amorphous In-Ga oxide (In:Ga = 2:1), In atom (bonded to 5 O; to 4 O without the defect; 3.46 Å from the defect) at interstitial H (charge -1; as H on metal; nearest metals In at 1.9 Å, In at 2.0 Å, In at 2.4 Å, Ga at 2.7 Å and Ga at 3.2 Å)
functional: DFT (r2SCAN)
remark: not checked against measurements; a learned potential made the glass; usually not the lowest form at this charge; without the cell's charged background, about 0.2 eV higher per unit of positive charge; with the core hole its sign may differ
initial-state indium 1s core-electron binding energy minus its mean value in the film without defects: -0.13 eV
In 1s binding energy shift in the initial-state approximation, relative to the same atom without the defect: -0.27 eV

amorphous In-Ga-Zn oxide (In:Ga:Zn = 10:1:1), In atom (neighbours O at 2.11, 2.16, 2.17, 2.17 and 2.23 Å; H at 2.00 Å; nearest metal In at 3.19 Å; 2.0 Å from the defect) at an O vacancy holding two H (charge 0; as two H on metals; the missing O was bonded to 4 In; nearest metals In at 2.1 Å, In at 2.2 Å, In at 2.3 Å, In at 2.3 Å and In at 3.4 Å)
functional: DFT (r2SCAN)
remark: not checked against measurements; a learned potential made the glass; with the core hole its sign may differ
initial-state indium 1s core-electron binding energy minus its mean value in the film without defects: 0.10 eV
In 1s binding energy shift in the initial-state approximation, relative to the same atom without the defect: 0.23 eV

amorphous multicomponent oxide with In, Ga and Zn cations in a mole ratio of 1:2:1, In atom (bonded to 6 O; 3.52 Å from the defect) at an O vacancy holding one H (charge -1; as H on metal; the missing O was bonded to 1 In, 2 Ga and 1 Zn; nearest metals Ga at 1.8 Å, In at 2.0 Å, In at 2.2 Å, Zn at 2.5 Å and In at 3.2 Å)
functional: DFT (r2SCAN)
remark: not checked against measurements; a learned potential made the glass; the structure isn't a minimum in HSE06; metals trap two of the electrons, and in HSE06 such forms are almost never as stable as charge +1; without the cell's charged background, about 0.2 eV higher per unit of positive charge; with the core hole its sign may differ
initial-state indium 1s core-electron binding energy minus its mean value in the film without defects: 0.35 eV
In 1s binding energy shift in the initial-state approximation, relative to the same atom without the defect: 0.06 eV

a-InGaO (In:Ga = 1:1), In atom (with a share of the trapped electrons; neighbours O at 2.09, 2.10, 2.19 and 2.21 Å; nearest metal Ga at 2.97 Å; 1.91 Å from the defect) at an O vacancy (charge 0; the missing O was bonded to 2 In and 1 Ga; nearest metals Ga at 1.7 Å, In at 1.9 Å, In at 2.0 Å, Ga at 3.7 Å and In at 3.7 Å)
functional: DFT (r2SCAN)
remark: not checked against measurements; a learned potential made the glass; the structure isn't a minimum in HSE06; with the core hole its sign may differ
initial-state indium 1s core-electron binding energy minus its mean value in the film without defects: 0.47 eV
In 1s binding energy shift in the initial-state approximation, relative to the same atom without the defect: 0.48 eV

amorphous form of InGaZnO<sub>4</sub>, In atom (bonded to 5 O; 3.93 Å from the defect) at an O vacancy (charge 0; the missing O was bonded to 1 In, 1 Ga and 2 Zn; nearest metals In at 1.7 Å, Ga at 1.7 Å, Zn at 2.4 Å, Zn at 2.8 Å and In at 3.6 Å)
functional: DFT (r2SCAN)
remark: not checked against measurements; a learned potential made the glass; with the core hole its sign may differ
initial-state indium 1s core-electron binding energy minus its mean value in the film without defects: -0.04 eV
In 1s binding energy shift in the initial-state approximation, relative to the same atom without the defect: -0.20 eV

amorphous multicomponent oxide with In, Ga and Zn cations in a mole ratio of 5:1:3, In atom (bonded to 6 O; 3.46 Å from the defect) at interstitial H (charge -1; as H on metal; nearest metals Zn at 1.7 Å, In at 2.0 Å, In at 3.0 Å, Zn at 3.1 Å and In at 3.5 Å)
functional: DFT (r2SCAN)
remark: not checked against measurements; a learned potential made the glass; usually not the lowest form at this charge; without the cell's charged background, about 0.2 eV higher per unit of positive charge; with the core hole its sign may differ
initial-state indium 1s core-electron binding energy minus its mean value in the film without defects: -0.57 eV
In 1s binding energy shift in the initial-state approximation, relative to the same atom without the defect: 0.03 eV

amorphous multicomponent oxide with In, Ga and Zn cations in a mole ratio of 4:1:1, In atom (bonded to 6 O; 3.79 Å from the defect) at interstitial H (charge -1; as H on metal; nearest metals In at 1.8 Å, In at 2.1 Å, Zn at 2.2 Å, Zn at 2.8 Å and Ga at 3.0 Å)
functional: DFT (r2SCAN)
remark: not checked against measurements; a learned potential made the glass; the structure isn't a minimum in HSE06; usually not the lowest form at this charge; without the cell's charged background, about 0.2 eV higher per unit of positive charge; with the core hole its sign may differ
initial-state indium 1s core-electron binding energy minus its mean value in the film without defects: 0.01 eV
In 1s binding energy shift in the initial-state approximation, relative to the same atom without the defect: 0.02 eV

amorphous multicomponent oxide with In, Ga and Zn cations in a mole ratio of 3:2:1, In atom (with a share of the trapped electrons; neighbours O at 2.11, 2.12, 2.23 and 2.63 Å; nearest metal In at 2.86 Å; 2.5 Å from the defect) at an O vacancy holding one H (charge -1; as H on metal; the missing O was bonded to 2 In and 1 Zn; nearest metals In at 2.0 Å, Zn at 2.3 Å, In at 2.5 Å, Ga at 2.8 Å and Ga at 3.4 Å)
functional: DFT (r2SCAN)
remark: not checked against measurements; a learned potential made the glass; it may ionize in a larger cell; metals trap two of the electrons, and in HSE06 such forms are almost never as stable as charge +1; without the cell's charged background, about 0.2 eV higher per unit of positive charge; with the core hole its sign may differ
initial-state indium 1s core-electron binding energy minus its mean value in the film without defects: 0.02 eV
In 1s binding energy shift in the initial-state approximation, relative to the same atom without the defect: 0.42 eV